Calculated properties

chalcopyrite CuGaTe2 (I-42d), Ge substituting for Ga, 1 in 8; r2SCAN meta-GGA; cell length a 6.051 Å; length of lattice vector c 12.05 Å; mean dopant-site bond length (CN = 4) 2.758 Å; change in cell volume per atom 0.887 %
NbO (Pm$\bar{3}$m), Rh atom occupying a Nb lattice site (RhNb), 1 out of 12; r2SCAN meta-GGA; substitutional energy 2.6 eV
CaMnF$_6$ (Fm$\bar{3}$m), (001) facet, 8.1 Å thick film; PBEsol+U; E$_{vac}$ − E$_{CBM}$ 6.0 eV
Sb$_6$S$_4$Se$_2$Te$_3$, neutral Sb vacancy defect (VSb) (site 5 of 6) in a sheet, pure-element reservoirs, 30-atom supercell; PET-OMat-S (machine-learned potential); formation energy 1.4 eV
GeBiTe$_3$ (P$\bar{1}$), neutral F in an interstitial position ($\mathrm{F_{i}}$), pure-element reservoirs, 30-atom supercell; rVV10; formation energy -2.7 eV
Co3PtNi2 (I41/amd); DFT (PBEsol); cell length a 3.589 Å; length of lattice vector c 21.03 Å; calculated density 12.00 g/cm^3; average nearest-neighbor distance ⟨d$_{NN}$⟩ 2.470 Å; shortest interatomic distance d$_{min}$ 2.435 Å
Sc2PSb (P4/mmm); DFT (PBEsol); average DOS within approximately ±0.4 eV of the Fermi level 0.166 states/eV per atom
MgCd2HgS4 (Pm), Ag substituting for Mg, 1 in 4; DFT (PBEsol); substitutional energy 3.6 eV
Mg$_2$HgZnS$_4$ (P3m1), (11$\bar{2}$0) facet, 9.9 Å thick film; HSEsol; calculated lowest direct band-gap energy E$_{dir}$ 2.699 eV
IrPtCuAl (F$\bar{4}$3m), neutral Pt vacancy defect (VPt), pure-element reservoirs, 32-atom supercell; BEEF-vdW; formation energy 1.7 eV
Hf$_3$Ti$_2$S$_5$Se$_5$ (Cm), ultrathin sheet, 2-layer slab; r²SCAN+D3(BJ); E$_{vac}$ − E$_{CBM}$ 5.5 eV
La$_5$Se$_4$S (I4/mmm), (110) facet, 9.0 Å thick film; r2SCAN meta-GGA (remark: doubtful); average DOS within approximately ±0.2 eV of the Fermi level 0.402 states/eV per atom
MnGa$_2$O$_4$ (C2/m), (110) facet, 5.7 Å thick film; DFT-LDA (remark: not the ground state); valence band maximum below the vacuum level 4.7 eV
Pb$_7$S$_5$Se$_2$ (C2/m), Sn atom occupying a Pb lattice site (SnPb) (site 4 of 4), 1 out of 21; DFT (PBEsol); substitutional energy 0.2 eV
TiMoAl6 (P4/mmm); DFT (PBEsol); average DOS within approximately ±0.4 eV of the Fermi level 0.391 states/eV per atom
Nb3In (P4/mmm), (110) surface, 7.2 Å film; DFT (PBEsol); average DOS within approximately ±0.2 eV of the Fermi level 1.091 states/eV per atom